DFT results

* WSiC2 in Cm: PBEsol electronic density of states near the Fermi level (within about 0.4 eV) 0.339 states/eV per atom
* O4TaV in Cmmm, orthorhombic: PBEsol (remark: not the ground state; doubtful) electronic density of states near the Fermi level (within about 0.4 eV) 0.633 states/eV per atom
* CdCoO2 in P-4m2, tetragonal, uniaxial strain ε = -0.5% along [110]: PBE (remark: doubtful) electronic density of states near the Fermi level (within about 0.4 eV) 0.340 states/eV per atom
* CuFe6Sn4 in R-3m, rhombohedral, at 20 gigapascals: RPBE electronic density of states near the Fermi level (within about 0.4 eV) 0.637 states/eV per atom, spin polarization P close to the Fermi level -29.98 %, maximum local spin moment 1.952 Bohr magnetons
* sodium iridate in C2/m, monoclinic: r2SCAN electronic density of states near the Fermi level (within about 0.4 eV) 0.354 states/eV per atom, spin polarization P close to the Fermi level -67.61 %, maximum local spin moment 0.611 Bohr magnetons [measured: ordered moment = 0.22 μB (for Ir, zigzag order, neutron diffraction)]
* Al3C4Ta2 in P63/mmc, hexagonal: SCAN electronic density of states near the Fermi level (within about 0.4 eV) 0.130 states/eV per atom
* Pd12Sn3Sb in Pmm2, on the lattice of Cu12Sn3Sb: r2SCAN electronic density of states near the Fermi level (within about 0.4 eV) 0.343 states/eV per atom
* Ti2Pt3Se10 in P-3m1, +2.4% biaxial strain in the (0001) plane: PBE+D3(BJ) (remark: doubtful) electronic density of states near the Fermi level (within about 0.4 eV) 0.324 states/eV per atom
* Ir3O8Ti in C2/m, monoclinic, at 5 gigapascals: PBEsol electronic density of states near the Fermi level (within about 0.4 eV) 0.401 states/eV per atom
* Ag2CuIn in P3m1, trigonal, at 6 gigapascals: LDA electronic density of states near the Fermi level (within about 0.4 eV) 0.296 states/eV per atom
* HfSe8Sn3 in Pm-3m, cubic, at 4 gigapascals: rSCAN electronic density of states near the Fermi level (within about 0.4 eV) 0.662 states/eV per atom
* Mn3PtZn4 in Cmmm, orthorhombic, magnetic ordering: ferromagnetic: PBEsol electronic density of states near the Fermi level (within about 0.4 eV) 0.647 states/eV per atom, spin polarization P close to the Fermi level -44.80 %, maximum local spin moment 2.999 Bohr magnetons
* B5InP6 in P-62m, hexagonal: GFN1-xTB (tight binding) electronic density of states near the Fermi level (within about 0.4 eV) 0.078 states/eV per atom
* Nb2MoRu9 in P4/mmm, -1.5% biaxial strain in the (110) plane: r2SCAN electronic density of states near the Fermi level (within about 0.4 eV) 0.966 states/eV per atom, strain energy per atom 13.35 meV per atom, average in-plane stress (tensile positive) -9.635 GPa
* Ag6AsPO8 in P23, at 12 GPa: PBE+D3 (remark: doubtful) electronic density of states near the Fermi level (within about 0.4 eV) 0.069 states/eV per atom
* ordered NbW0.5Mo0.5S4 in Pmm2, orthorhombic: r2SCAN (remark: doubtful: the average over energy may be far from the value at the Fermi level itself, and can even change the other way) electronic density of states near the Fermi level (within about 0.4 eV) 0.413 states/eV per atom
* CrO6Se in Pmma, orthorhombic: PBE (remark: doubtful) electronic density of states near the Fermi level (within about 0.4 eV) 0.357 states/eV per atom
* Al3IrRh2 in C2/m, monoclinic, biaxially strained by -2.4% in the (001) plane: PBEsol (remark: doubtful: the average over energy may be far from the value at the Fermi level itself, and can even change the other way) electronic density of states near the Fermi level (within about 0.4 eV) 0.272 states/eV per atom
* C6MoTa5 in C2/m, monoclinic, at 5 gigapascals: PBEsol electronic density of states near the Fermi level (within about 0.4 eV) 0.339 states/eV per atom
* NaSb3O9 in P6/mmm, +2% biaxial strain in the (0001) plane, other dimensions held: LDA (remark: doubtful) electronic density of states near the Fermi level (within about 0.4 eV) 0.531 states/eV per atom
* Mo3ReS8 in P-6m2, hexagonal, (0001) plane strained biaxially by +2.4%, remaining dimensions unchanged: GFN1-xTB (tight binding) (remark: doubtful: it relaxed to a cell whose proportions differ from the given one's by over 8%) electronic density of states near the Fermi level (within about 0.4 eV) 0.201 states/eV per atom, strain energy per atom 12.16 meV per atom, average in-plane stress (tensile positive) 4.358 GPa
* ordered Zr0.25Ti0.75Si in P21/m, monoclinic, uniaxial strain ε = +0.75% along [010]: PBE (remark: doubtful: the average over energy may be far from the value at the Fermi level itself, and can even change the other way) electronic density of states near the Fermi level (within about 0.4 eV) 0.402 states/eV per atom
* C2Ge5Pb in P3m1, trigonal: LDA electronic density of states near the Fermi level (within about 0.4 eV) 0.196 states/eV per atom
* B12LaPb in P4/mmm, tetragonal, biaxially strained by -2% in the (001) plane: PBE electronic density of states near the Fermi level (within about 0.4 eV) 0.077 states/eV per atom